Computed values

Calculations on Mo<sub>3</sub>WS<sub>8</sub> in Imm2, orthorhombic ((010) plane strained biaxially by +3%) with r2SCAN+rVV10 yield a hole mass (harmonic mean over directions) of 0.571 m_e.
With r2SCAN+rVV10, we obtain for alpha-cristobalite silica (P = 6 GPa) a hole mass (harmonic mean over directions) of 1.781 m_e.
With GFN1-xTB (tight binding), we obtain for an isolated sheet of W<sub>3</sub>S<sub>5</sub>Se (+0.75% uniaxial strain along the shortest lattice vector) a hole mass (harmonic mean over directions) of 0.698 m_e, an energy relative to the unstrained cell of 0.575 meV/atom and a uniaxial stress, positive in tension of 0.814 N/m.
Calculations on AlGa<sub>3</sub>O<sub>6</sub> in Cm, monoclinic (uniaxial strain ∥ [010]: -1.6%) with PBEsol+D3 yield a hole mass (harmonic mean over directions) of 3.362 m_e.
Calculations on Zr<sub>2</sub>PbSrO<sub>6</sub> in Amm2, orthorhombic with DFT-PBEsol yield a hole mass (harmonic mean over directions) of 0.704 m_e.
Calculations on Li8GeO6 in P63cm (+4.5% uniaxial strain along [1-100], other dimensions held) with DFT (r2SCAN) yield a hole mass (harmonic mean over directions) of 2.371 m_e, an energy relative to the unstrained cell of 8.229 meV/atom and a uniaxial stress, positive in tension of 6.017 GPa.
Calculations on LiSbSe<sub>2</sub> in Cm, monoclinic with DFT (r2SCAN) (remark: doubtful: the gap is so narrow that the bands may be inverted) yield a hole mass (harmonic mean over directions) of 0.078 m_e.
With DFT-PBE, we obtain for LiNa<sub>5</sub>S<sub>6</sub> in Amm2, orthorhombic ((010) plane strained biaxially by +0.8%) a hole mass (harmonic mean over directions) of 0.951 m_e.
With GLLB-SC, we obtain for AlGa<sub>3</sub>P<sub>3</sub>As in Cm, monoclinic (under biaxial strain of +3% in the (010) plane, other dimensions fixed) a hole mass (harmonic mean over directions) of 0.214 m_e.
With TPSS, we obtain for Al<sub>5</sub>Y<sub>3</sub>N<sub>8</sub> in Cmm2, orthorhombic a hole mass (harmonic mean over directions) of 0.452 m_e.
Calculations on TiSi<sub>2</sub>O<sub>6</sub> in C2, monoclinic (under biaxial strain of +1% in the (100) plane, other dimensions fixed) with DFT (r2SCAN) yield a hole mass (harmonic mean over directions) of 2.640 m_e.
With DFT-PBEsol, we obtain for PbZrO<sub>3</sub> (PZO) in Pnma, orthorhombic (uniaxial strain ∥ [010]: +1%) (remark: doubtful) a hole mass (harmonic mean over directions) of 0.802 m_e.
With MS2, we obtain for ordered InGa$_{0.5}$Al$_{0.5}$O$_3$ in R3, #146 a hole mass (harmonic mean over directions) of 1.899 m_e.
Calculations on Zn<sub>2</sub>CdMgS<sub>4</sub> in P3m1, trigonal (+1.5% uniaxial deformation along [11-20], cell otherwise fixed) with PBE+D3(BJ) yield a hole mass (harmonic mean over directions) of 0.547 m_e, an energy relative to the unstrained cell of 1.486 meV/atom and a uniaxial stress, positive in tension of 1.362 GPa.
Calculations on LuYF<sub>6</sub> in P2/m, monoclinic with LAK yield a hole mass (harmonic mean over directions) of 2.977 m_e.
Calculations on CdSnO<sub>2</sub> in P4mm, tetragonal with PBE+D3 yield a hole mass (harmonic mean over directions) of 0.692 m_e.
Calculations on Al<sub>3</sub>InP<sub>2</sub>As<sub>2</sub> in Pm, monoclinic with DFT-PBE yield a hole mass (harmonic mean over directions) of 0.217 m_e.
Calculations on defect chalcopyrite zinc gallium selenide with DFT-PBEsol yield a hole mass (harmonic mean over directions) of 0.264 m_e.
With GLLB-SC, we obtain for AlInP<sub>2</sub> in P-4m2, tetragonal (uniaxial strain ∥ [001]: -3%) a hole mass (harmonic mean over directions) of 0.306 m_e.
Calculations on Mg<sub>6</sub>S<sub>5</sub>Se in P3m1, trigonal (under biaxial strain of +2% in the (10-10) plane, other dimensions fixed) with DFT-PBEsol yield a hole mass (harmonic mean over directions) of 0.686 m_e, an energy relative to the unstrained cell of 6.893 meV/atom and a mean in-plane stress, positive in tension of 2.314 GPa.
Calculations on defect chalcopyrite cadmium gallium telluride ((100) plane strained biaxially by -1%) with PW91 yield a hole mass (harmonic mean over directions) of 0.201 m_e.
Calculations on BiAsSe<sub>2</sub>Te in R3m, rhombohedral with DFT (LDA) yield a hole mass (harmonic mean over directions) of 0.113 m_e.
With DFT (r2SCAN), we obtain for AlY<sub>2</sub>ScO<sub>6</sub> in R3, rhombohedral (remark: doubtful) a hole mass (harmonic mean over directions) of 1.881 m_e.
Calculations on PbBi<sub>2</sub>ZnO<sub>6</sub> in R3, rhombohedral with DFT (LDA) yield a hole mass (harmonic mean over directions) of 2.611 m_e.